DFT results

Crystal; Space group; Theory; Result
cubic CaLu2; #227; r²SCAN; "volume-normalised absorption cross-section of a small spherical particle in water over 400–700 nm 29 μm²/μm³; volume-normalised absorption cross-section of a small spherical particle in water over 700–1350 nm 7.0 μm²/μm³"
orthorhombic Mg3Al13; #38; r²SCAN; "intraband plasma frequency 8.59 eV; v_F,rms 11.5 ×10⁵ m/s; product of electrical resistivity ρ and carrier mean free path λ 8.24 ×10⁻¹⁶ Ω m²; minimum plasma frequency 8.48 eV; maximum plasma energy ħω_p 8.65 eV; electrical resistivity times electron mean free path (ρ·λ) for transport along the best axis 8.10 ×10⁻¹⁶ Ω m²"
orthorhombic Mg2NiRhSb2; #72; r²SCAN; "average atomic basin volume of magnesium from Bader analysis 6.3 Å3; average atomic basin volume of nickel from Bader analysis 15.4 Å3; average atomic basin volume of rhodium from Bader analysis 21.3 Å3; average atomic basin volume of antimony from Bader analysis 32.0 Å3"
monoclinic Cu2ZrTeSe2; #12; r²SCAN; "elastic constant C44 18.7 GPa; elastic constant C55 30.9 GPa; elastic constant C66 20.2 GPa; elastic constant C15 9.1 GPa; elastic constant C25 8.1 GPa; elastic constant C35 8.3 GPa"
trigonal Ba3Gd2IrO9; #164; r2SCAN shifted to the HSE06 gap; "ordinary refractive index at 589 nm 2.40; index of refraction along c at a wavelength of 589 nm 2.49"
monoclinic C15H14N4O; #4; r2SCAN+rVV10 shifted to the HSE06 gap; "n (E ∥ b, λ = 589 nm) 1.69; index of refraction at 589 nm along a principal axis tilted 16° from a 1.84; refractive index at 36° from [001] at a wavelength of 589 nm 2.19"
orthorhombic Ra4Cu2Sc2O9; #69; HSE06; highest Cu on-site moment magnitude within atom-centered spheres 0.54 Bohr magnetons
monoclinic NaTiVCl6; #15; r2SCAN+U shifted to the HSE06 gap; "computed onset–gap separation (E_onset − E_gap) 0.07 eV; direct absorption onset at α = 10 μm⁻¹ 2.35 eV; α_direct at λ = 589 nm 0.00 per μm; ideal PCE at 0.5 μm absorber thickness (direct transitions only) 9.7 %"
V3Rh2Pt3; Immm; r²SCAN; worst-axis ρ_0λ 32.3 ×10⁻¹⁶ Ω m²
orthorhombic MoCr2C; #63; r²SCAN; "shear modulus μ 160 GPa; elastic modulus 412 GPa; ν 0.29; calculated density 8.41 g/cm3; bulk modulus B 321 GPa; universal anisotropy factor A_U 0.25"
hexagonal Sr(OH)Cl; #186; r²SCAN; "electric field gradient (EFG) V_zz at chlorine nuclei 1.23 ×10²¹ V/m²; η_Q(Cl) 0.00; modulus of the chlorine nuclear quadrupole coupling e²Qq/h 2.42 MHz; highest pure quadrupole resonance frequency of chlorine 1.21 MHz"
monoclinic Ca8PtAg2; #12; r²SCAN; density of states at the Fermi level with spin-orbit coupling 0.82 per eV per atom
monoclinic SrLa3Pt; #11; r²SCAN; computed E_gap 0.00 eV
monoclinic CoTi2O5; #15; r2SCAN+U; "modulus of the titanium nuclear quadrupole coupling e²Qq/h 8.56 MHz; highest pure quadrupole resonance frequency of titanium 1.76 MHz"
triclinic C18H14O2; #2; r2SCAN+rVV10; "Bader partial charge averaged over C sites 0.06 e; Bader partial charge averaged over H sites 0.09 e; Bader partial charge averaged over O sites -1.20 e"
C36H16F10O2; P-1; r2SCAN+rVV10; "hull distance 266 meV/atom; cohesive energy per atom 5.53 eV/atom; calculated density 1.76 g/cm3"
rhombohedral TlMn3(CO3)4; #155; r2SCAN+U; "intraband plasma frequency 0.37 eV; v_F,rms 1.24 ×10⁵ m/s; product of electrical resistivity ρ and carrier mean free path λ 573 ×10⁻¹⁶ Ω m²; minimum plasma frequency 0.35 eV; maximum plasma energy ħω_p 0.38 eV; electrical resistivity times electron mean free path (ρ·λ) for transport along the best axis 528 ×10⁻¹⁶ Ω m²"
orthorhombic KIn(SeO3)2; #62; r²SCAN; "number of 4p electrons per selenium atom in filled states 2.1; occupied Se 4p band center relative to the valence band maximum -4.64 eV; number of 2p electrons per oxygen atom in filled states 4.9; occupied O 2p band center relative to the valence band maximum -2.40 eV"
hexagonal SnNb3S6; #182; r²SCAN; worst-axis ρ_0λ 318 ×10⁻¹⁶ Ω m²
LaPt2In7; I4/mmm; r²SCAN; "unscreened free-electron (Drude) plasma energy 5.11 eV; lowest of the three principal unscreened plasma energies 4.01 eV; position of the lowest plasmon resonance 12.13 eV; plasmonic quality factor −ε_1/ε_2 at 633 nm 0.50; α_s (opaque sample) 35 %; T_lum (film thickness 10 nm) 25 %"
monoclinic Ag3NiF6; #14; r2SCAN+U shifted to the HSE06 gap; "index of refraction at 589 nm along a principal axis tilted 49° from a 1.84; refractive index at 19° from [001] at a wavelength of 589 nm 1.62; n (E ∥ b, λ = 589 nm) 2.47"
cubic CrRuRhSi; #216; r²SCAN; magnetization M 0.00 μB per atom
tetragonal LaIr2B2C; #139; r²SCAN; "intraband plasma frequency 4.78 eV; v_F,rms 5.55 ×10⁵ m/s; product of electrical resistivity ρ and carrier mean free path λ 12.8 ×10⁻¹⁶ Ω m²; minimum plasma frequency 3.65 eV; maximum plasma energy ħω_p 5.26 eV; electrical resistivity times electron mean free path (ρ·λ) for transport along the best axis 11.2 ×10⁻¹⁶ Ω m²"
tetragonal CuAu2GeTe4; #82; r2SCAN+rVV10; bulk modulus B_0 62 GPa